Zn adatom overlayer on Rh(111), 1.01 nm² cell by rev-vdW-DF2 (remark: not checked against measurements; lies above a mixture of thinner and denser layers in rev-vdW-DF2) => mean energy of adsorption per adsorbed species at 4.0 nm⁻² (more negative = stronger binding, zero = unbound) -1.77 eV, mean energy of adsorption per adsorbed species at 6.0 nm⁻² (more negative = stronger binding, zero = unbound) -1.81 eV, mean energy of adsorption per adsorbed species at 7.9 nm⁻² (more negative = stronger binding, zero = unbound) -1.82 eV, mean energy of adsorption per adsorbed species at 9.9 nm⁻² (more negative = stronger binding, zero = unbound) -1.86 eV, mean energy of adsorption per adsorbed species at 11.9 nm⁻² (more negative = stronger binding, zero = unbound) -1.87 eV, mean energy of adsorption per adsorbed species at 13.9 nm⁻² (more negative = stronger binding, zero = unbound) -1.91 eV
bare (110) face of molybdenum, acetylacetone (enol) adsorbed, 1.12 nm² cell by transition-state theory on r2SCAN+rVV10 => Arrhenius E_des for intact molecular desorption at 250 °C 2.95 eV, log10 of the attempt frequency for molecular desorption in s⁻¹ at 250 °C 20.3, log10 k_des (k_des in s⁻¹) for desorption of the intact molecule at 150 °C -14.8, log10 k_des (k_des in s⁻¹) for desorption of the intact molecule at 250 °C -8.1, log10 k_des (k_des in s⁻¹) for desorption of the intact molecule at 350 °C -3.6, log10 k_des (k_des in s⁻¹) for desorption of the intact molecule at 450 °C -0.3
SiGe (F-43m) with In replacing 3.12% of the Si atoms (7.3×10²⁰ cm⁻³), ordered alloy, periodic array of neutral dopants, at the undoped r2SCAN lattice, no spin-orbit coupling by r2SCAN (remark: not checked against measurements) => valence band maximum relative to the Fermi level in the undoped crystal with the same hole density and a uniform neutralising background 0.295 eV
an isolated pair of neutral Sb and W atoms, lowest electronic state found, classical scattering by the repulsive part of the potential, by centre-of-mass energy by scalar-relativistic r2SCAN (remark: not checked against measurements) => cross section for momentum transfer at an energy of 100 eV 5.69 Å², cross section for momentum transfer at an energy of 300 eV 3.66 Å², cross section for momentum transfer at an energy of 1000 eV 2.09 Å², cross section for momentum transfer at an energy of 3000 eV 1.18 Å²
Ni adatom on freestanding perfect graphene, biaxially stretched by 2% by r2SCAN+rVV10 (remark: not checked against measurements) => trans-sheet penetration energy barrier measured from the as-landed position 6.86 eV
P21/c monoclinic phase of ZrO2 with Sr dopants at 3.12% of cation sites and charge-neutralizing O vacancies at 1.56% of sites, clamped to the polar phase's (111) plane at +1% biaxial strain, in its own lowest orientation, one quasi-random Zr31SrO63 cell by r2SCAN+rVV10 => effective coordination number of strontium 5.8, average bond distance of Sr to its bonded neighbors 2.416 Å, effective coordination number of zirconium 6.6, average bond distance of Zr to its bonded neighbors 2.132 Å, effective coordination number of oxygen 3.3, average bond distance of O to its bonded neighbors 2.131 Å
the reaction SiF2* → SiF* + F* on Si-terminated CoSi2(111) by optB88-vdW//rev-vdW-DF2 (remark: the same calculation in rev-vdW-DF2 missed its lab check) => intrinsic activation energy of the surface step, from the adsorbed reactant 1.04 eV, transition-state level on the energy profile, with the gas-phase reactant as zero -0.90 eV
amorphous 2:1:1 indium-gallium-zinc oxide, Ga atom (neighbours O at 1.80, 1.83, 1.86 and 1.89 Å; nearest metal Ga at 3.13 Å; 2.51 Å from the defect) at interstitial H (charge +1; as a hydroxyl; nearest metals Ga at 2.5 Å, In at 2.7 Å, In at 3.0 Å, In at 3.3 Å and Zn at 3.5 Å) by r2SCAN ΔSCF (remark: not checked against measurements; a learned potential made the glass; without the cell's charged background, about 0.2 eV higher per unit of positive charge) => gallium 2p core-level binding energy minus its mean value in the film without defects 0.51 eV
wurtzite GaN (P63mc), interstitial H next to interstitial N, in its lowest form at each charge by HSE06 (remark: not checked against measurements) => relaxation volume for q = +1, EF at the VBM 14.2 Å^3, relaxation volume for q = +1, EF at the CBM 20.3 Å^3, biaxial strain coefficient of the formation energy ((001) plane, tensile strain positive) in charge state +1, Fermi energy at the valence-band maximum -301 meV/%, rate of change of the formation energy with uniaxial-stress tensile strain along [100], q = +1, Fermi energy at the valence band edge, lowest value over orientations -145 meV/%, max ∂E_form/∂ε for [100] uniaxial stress, tension positive, maximum taken over orientations, charge state q = +1, εF = VBM -42 meV/%
reaction Ru(acac)(CO)* → Ru(acac)* + CO* on Ru(0001), acac: acetylacetonate by RPBE//rev-vdW-DF2 (remark: this method puts whole depositions too far uphill) => ΔE of reaction with adsorbates at infinite separation 0.00 eV
gaseous GeH2(thf), thf: tetrahydrofuran by PBE0-D3(BJ) => molecular dipole 4.72 D, highest occupied molecular orbital eigenvalue, ε_HOMO -5.73 eV, calculated HOMO–LUMO gap 5.10 eV, ZPE 348.1 kJ mol⁻¹, S°_298 384 J/(mol K), harmonic ν̃ of the most intense IR band 1826 cm⁻¹
B1-phase Zn0.67Mg0.33O with Ti occupying 2.08% of the cation sites and 2.08% of the cation sites vacant for charge compensation, stress-free, one quasi-random Zn30Mg16TiO48 cell by LDA (remark: not checked against measurements) => lattice parameter a 4.195 Å
the gas-phase dissociative ionization e⁻ + WCl4(NH2) → WCl3(NH2)⁺ + Cl + 2 e⁻ by r2SCAN-D4//ωB97X-D3(BJ) (remark: not checked against measurements) => thermochemical threshold at 0 K 10.72 eV
gas-phase silylation Si(CH3)3(N(CH3)2) + Si2H6 → CH3N(CH3)Si(CH3)2SiH3 + SiH3CH3 by r2SCAN-D4//ωB97X-D3(BJ) (remark: not checked against measurements) => molar reaction enthalpy ΔrH at T = 298 K 9.6 kJ mol⁻¹
Mo5Si3 (I4/mcm), (101) surface, outer planes as cut: Si/Mo/MoSi/Mo at depths of 0.0/0.3/0.4/0.5 Å, axes: 9.7 × 9.7 × 4.9 Å by rev-vdW-DF2 (remark: not checked against measurements) => workfunction 4.7 eV
gaseous Ru(CO)4(OH2), name: aquatetracarbonylruthenium by binary-encounter-Bethe (BEB) theory on Hartree-Fock orbitals with an ωB97M-V threshold (remark: not checked against measurements; Hartree-Fock's electronic state may differ from DFT's) => total EI cross section (50 eV) 15.3 Å², total EI cross section (70 eV) 17.1 Å², total EI cross section (100 eV) 17.5 Å², total EI cross section (200 eV) 15.0 Å², total EI cross section (500 eV) 9.40 Å², total EI cross section (1000 eV) 5.85 Å²